DFT results

- KDyO2 in R-3m, rhombohedral: HSE06 (remark: 4f levels left out) computed bandgap energy 5.5 eV
- Sr7SiN6 in Pbcn, orthorhombic: HSE06 computed bandgap energy 2.2 eV
- Ba2Mg2As3 in C2/m, monoclinic: HSE06 computed bandgap energy 0.9 eV
- K2Ni(SeO4)2·6H2O in P21/c, monoclinic: HSE06 computed bandgap energy 5.5 eV
- Rb2VF4 in I4/mmm: HSE06 computed bandgap energy 3.3 eV
- K2TlRhBr6 in R-3: HSE06 computed bandgap energy 2.3 eV
- chlorine (Cl) in Cmce, orthorhombic: HSE06 computed bandgap energy 3.8 eV
- KTlAg2I4 in I222, orthorhombic: r2SCAN+rVV10 computed bandgap energy 2.2 eV
- Eu2PdSi3 in P6/mmm: r²SCAN computed bandgap energy 0.0 eV
- HfPo in P63/mmc, hexagonal: r²SCAN computed bandgap energy 0.0 eV
- ordered Cs0.25Rb0.5K0.25Br in P2/m, monoclinic: HSE06 computed bandgap energy 5.5 eV
- CsVSe3 in C2221, orthorhombic: HSE06 computed bandgap energy 0.0 eV
- AgAsSe3F6 in C2/m: r2SCAN+rVV10 computed bandgap energy 1.9 eV
- RbDyW2O8 in P-3m1, trigonal: r²SCAN (remark: 4f levels left out) computed bandgap energy 5.1 eV
- Ag2NiSnF8 in P2/m, monoclinic: HSE06 computed bandgap energy 3.1 eV
- La2NiIrO6 in P-1, triclinic: HSE06 computed bandgap energy 1.5 eV
- Ba6Pd2Pt in Pnnm, orthorhombic: r²SCAN computed bandgap energy 0.0 eV
- LaSnF7 in P21/c, monoclinic: HSE06 computed bandgap energy 7.8 eV
- GdScSb in P4/nmm, tetragonal: r2SCAN+rVV10 computed bandgap energy 0.0 eV
- WP5O15 in P21/m, monoclinic: HSE06 computed bandgap energy 2.2 eV
- Tl6SeO12 in R-3, rhombohedral: HSE06 computed bandgap energy 0.8 eV
- BaPbTeSe in P4/mmm, tetragonal: HSE06 computed bandgap energy 1.4 eV